{"formula": "MgZnZr2O6", "sg": "Cm", "xc": "DFT-PBEsol", "computed min. direct gap [eV]": 2.762}
{"formula": "molybdenum(IV) sulfide (MoS2)", "case": "ultrathin sheet", "xc": "HSE03", "computed min. direct gap [eV]": 2.139}